Simulation summary

W2RhCu in I4/mmm by PBEsol → phonon-limited resistivity at 300 K 51.2 μΩ cm
cubic Ga1 Zr3 in Pm$\bar{3}$n by PBEsol → phonon-limited resistivity at 300 K 54.0 μΩ cm
Sc3PdNi2 in P4/mmm by PBEsol → phonon-limited resistivity at 300 K 10.5 μΩ cm
NbW4 in I4/mmm by PBEsol → phonon-limited resistivity at 300 K 4.4 μΩ cm
hexagonal Al6 Ge2 Rh1 in P$\bar{6}$2m by PBEsol → phonon-limited resistivity at 300 K 14.0 μΩ cm
hexagonal Ge2 Rh1 Zn3 Zr3 in P$\bar{6}$2m by PBEsol → phonon-limited resistivity at 300 K 36.5 μΩ cm
tetragonal Pd4 Ti1 W1 in P4/mmm by PBEsol → phonon-limited resistivity at 300 K 17.7 μΩ cm
Zr2O in P-3m1 by PBEsol → phonon-limited resistivity at 300 K 28.4 μΩ cm
cubic Al1 Cu4 Y1 in F$\bar{4}$3m, in the unit cell of ScCu$_4$Al by PBEsol (remark: doubtful) → phonon-limited resistivity at 300 K 38.5 μΩ cm
tetragonal Cu1 In4 Pd1 in P4/mmm by PBEsol → phonon-limited resistivity at 300 K 6.2 μΩ cm
TiRh2Zn in Pmmm by PBEsol → phonon-limited resistivity at 300 K 19.5 μΩ cm
tetragonal Ca1 Cu4 Zn2 in I4/mmm by PBEsol → phonon-limited resistivity at 300 K 10.7 μΩ cm